First-principles data

With PBEsol, we obtain for MgCd2HgS4 (No. 6) (-2.4% uniaxial strain parallel to [001]) (remark: doubtful) a mean electronic relative permittivity of 6.306 and a long-wavelength refractive index (mean over directions) of 2.511.

With SOGGA, we obtain for HgAlSI (P3m1) a highest zone-centre vibration of the computed cell of 447.2 cm⁻¹.

Calculations on Li2HgSiTe4 (I-42m) with HISS yield a calculated band gap of 1.95 eV.

With PBEsol, we obtain for ReInAl2 (No. 139) a bulk modulus of 149 GPa.